Ca3P4 (space group Fdd2), hole carriers; r2SCAN + SOC (remark: The undoped crystal's own electrons and holes change the coefficient by 10 μV/K or more up to 10¹⁹ per cm³ at 900 K, and the second set's often at heavier doping and lower temperature too. Those values hang on the gap, and on giving electrons and holes the same relaxation time. r2SCAN usually makes a gap too narrow. HSE06 gives these bands a gap of 1.47 eV); Seebeck coefficient S at T = 900 K and doping concentration 1e+18 cm⁻³: 182 μV K⁻¹; Seebeck coefficient S at T = 900 K and doping concentration 1e+19 cm⁻³: 559 μV K⁻¹; Seebeck coefficient S at T = 900 K and doping concentration 1e+20 cm⁻³: 375 μV K⁻¹; Seebeck coefficient S at T = 900 K and doping concentration 1e+21 cm⁻³: 180 μV K⁻¹
LiNbF6 (lithium hexafluoroniobate) (space group R-3), CB electrons; HSE06 + SOC (remark: The electrons are so heavy that they may hop rather than move in bands, which the calculation assumes); Seebeck coefficient S at T = 900 K and doping concentration 1e+18 cm⁻³: -915 μV K⁻¹; Seebeck coefficient S at T = 900 K and doping concentration 1e+19 cm⁻³: -716 μV K⁻¹; Seebeck coefficient S at T = 900 K and doping concentration 1e+20 cm⁻³: -518 μV K⁻¹; Seebeck coefficient S at T = 900 K and doping concentration 1e+21 cm⁻³: -318 μV K⁻¹